1. Zn/Zr co-substituted wurtzite AlN with cation-site fractions of 16.7% Zn and 16.7% Zr, -3% biaxially strained (0001) film, disorder represented by a single Al$_{32}$Zn$_{8}$Zr$_{8}$N$_{48}$ SQS, concerted polarization flip through the flat-layered hexagonal structure: r²SCAN+rVV10 (remark: this method missed its lab check; real films switch at far lower fields) forward intrinsic coercive field (maximum-slope estimate from the switching path) 43.7 MV/cm, backward-switching intrinsic E$_{c}$, from the steepest gradient of the energy–polarization path 43.0 MV/cm
2. wurtzite AlN in P63mc, Be on Al's site next to a vacancy of N, charge 0: r2SCAN (remark: the vacancy's electrons may be shared out unevenly) mean Bader charge per atom for 3 N atoms lying 2.2 Å from the defect center -2.42 e, average Bader charge of 2 Al atoms 2.5 Å from the defect center (lower-valued of 2 types at that distance) 1.83 e, Al QTAIM charge (single atom, 2.5 Å from the defect centre, higher-valued of 2 site types there) 1.97 e, Al Bader charge (one atom, 2.9 Å from the defect center) 2.40 e, N Bader charge (one atom, 2.9 Å from the defect center) -2.40 e, Al Bader charge (one atom, 3.1 Å from the defect center) 2.40 e
3. vacancy-compensated, anion-doped Pca2₁ Hf$_{0.5}$Zr$_{0.5}$O$_{2}$ with N on 3.12% of anion sites and 1.56% of O sites empty, (001) film with ε$_{xx}$ = ε$_{yy}$ = -2% in the film plane, one Hf$_{16}$Zr$_{16}$O$_{61}$N$_{2}$ SQS supercell, all polar units switched together via the tetragonal phase: r²SCAN+rVV10 average relative displacement of anions and cations on polarization reversal 0.561 angstrom, effective anion charge averaged over the switching path -2.04 e
4. amorphous In-Zn oxide (In:Zn = 1:3), O atom (bonded to 4 Zn; 3.37 Å from the defect) at an O vacancy holding one H (charge -1; as H on metal; the missing O was bonded to 2 In and 2 Zn; nearest metals Zn at 2.1 Å, In at 2.2 Å, In at 2.3 Å, Zn at 2.8 Å and Zn at 3.0 Å): r2SCAN (remark: such values missed their lab check; a learned potential made the glass; it may ionize in a larger cell; metals trap two of the electrons, and in HSE06 such forms are almost never as stable as charge +1; the sign means little, as η is near 1) C_Q(¹⁷O) -1.18 MHz, quadrupole asymmetry parameter η 0.91